Calculated properties

1. gallium(III) nitride (GaN), Ge-N pair (Ge_Ga–Nᵢ), spin magnetic moments of 1 and 0 μB in charge states +1 and 0, respectively: DD-r2SCAN (remark: such values missed their lab check) reorganization energy in charge state +1, from the optimized geometry of charge state 0 0.86 eV, SHR in charge state +1, from the geometry of charge state 0 21, effective phonon energy ħΩ in charge state +1, along the +1/0 configuration coordinate 37 meV, reorganization energy in charge state 0, from the optimized geometry of charge state +1 0.74 eV, SHR in charge state 0, from the geometry of charge state +1 19, effective phonon energy ħΩ in charge state 0, along the +1/0 configuration coordinate 35 meV
2. 4H-SiC (P63mc), vacancy of Si next to interstitial H, on the hexagonal site of Si, net spin 2 μB at charge -1 and 1 μB at charge -2, in a metastable form at charge -2: r2SCAN (remark: the spin is unsure; such values missed their lab check) reorganization energy in charge state -1, from the optimized geometry of charge state -2 0.31 eV, SHR in charge state -1, from the geometry of charge state -2 4.8, effective phonon energy ħΩ in charge state -1, along the -1/-2 configuration coordinate 54 meV, reorganization energy in charge state -2, from the optimized geometry of charge state -1 0.29 eV, SHR in charge state -2, from the geometry of charge state -1 4.2, effective phonon energy ħΩ in charge state -2, along the -1/-2 configuration coordinate 59 meV
3. monoclinic hafnium dioxide, Sn-Ta pair (Sn_Hf–Ta_Hf), μ_tot(q = -1) = 0 μB, μ_tot(q = -2) = 1 μB, q = -1 in a metastable atomic configuration: HISS (remark: such values missed their lab check) reorganization energy in charge state -1, from the optimized geometry of charge state -2 0.97 eV, SHR in charge state -1, from the geometry of charge state -2 18, effective phonon energy ħΩ in charge state -1, along the -1/-2 configuration coordinate 47 meV, reorganization energy in charge state -2, from the optimized geometry of charge state -1 0.96 eV, SHR in charge state -2, from the geometry of charge state -1 18, effective phonon energy ħΩ in charge state -2, along the -1/-2 configuration coordinate 45 meV